Crystal & Symmetry & Method & Compression modulus [GPa] \\
\hline
ZnZrNb$_2$O$_8$ & P2 & DFT (r2SCAN) & 166 \\